1. ZnMoPt6 (No. 123): DFT (r2SCAN) E_form -0.36 eV/atom
2. RbNaMgSe2 (No. 119): PET-OMat-S (machine-learned potential) E_form -1.14 eV/atom
3. HgPbS2 (No. 8): DFT (r2SCAN) E_form -0.35 eV/atom
4. Li3Cu (No. 25): r²SCAN+D4 E_form 0.09 eV/atom
5. inverse Heusler Fe2CoGa: OFR2 E_form -0.16 eV/atom
6. Ti3Pt3Pb2Si (No. 156): PET-OMat-S (machine-learned potential) E_form -0.62 eV/atom
7. CaPtIn2 (Cmcm): r²SCAN+SOC (remark: doubtful: it includes the strain energy of another functional's geometry) E_form -0.81 eV/atom
8. CrHfAs2 (P-3m1): DFT (PBEsol) E_form -0.59 eV/atom
9. MgLaAuP2 (No. 156): DFT-LDA E_form -0.97 eV/atom
10. BaMgAu2Si2 (P-3m1): DFT (r2SCAN) E_form -0.52 eV/atom
11. Hf3S3Se2Te (No. 8): TM (remark: doubtful: it includes the strain energy of another functional's geometry) E_form -1.43 eV/atom
12. Ga2S2Te (No. 9): PET-OMat-S (machine-learned potential) E_form -0.53 eV/atom
13. InAl2PAs2 (No. 156): DFT-LDA E_form -0.39 eV/atom
14. RuTaCN (Amm2): DFT (PBEsol) E_form -0.23 eV/atom
15. MnPtCu2 (I4/mmm): PET-OMat-S (machine-learned potential) E_form -0.19 eV/atom
16. K2OsO2Br4 (No. 139): DFT (PBEsol) E_form -1.19 eV/atom